| compound | system | theory | remark | mean effective coordination number (ECoN) of Ce | mean Ce–ligand bond length [Å] | mean Ce Bader charge [e] | mean bond-vector change far from the dopant atoms [Å] |
|---|---|---|---|---|---|---|---|
| freestanding (-111)-oriented monoclinic ZrO2 (P21/c) thin film with a thickness of 6 cation layers | bare, 1 Ce_Zr per 44 Å² cell, dopants in the second cation layer | r²SCAN+rVV10 | not checked against measurements | 6.7 | 2.249 | 2.39 | 0.01 |